Calculated properties

| Crystal | Symmetry | System | Functional | Remark | Result |
|---|---|---|---|---|---|
| CrB-type NbB | Cmcm | (001) surface, 9.5 Å film | vdW-DF-C09 | doubtful: it includes the strain energy of another functional's geometry | γ_surf 3.84 J/m² |
| BAl2As2Sb | Imm2 | - | PBEsol | - | cell length a 3.886 Å; length of lattice vector b 11.68 Å; cell parameter along the c axis 5.615 Å; crystallographic density Dx 4.384 g/cm^3; average nearest-neighbor distance 2.249 Å; minimum atomic pair distance r_min 2.090 Å |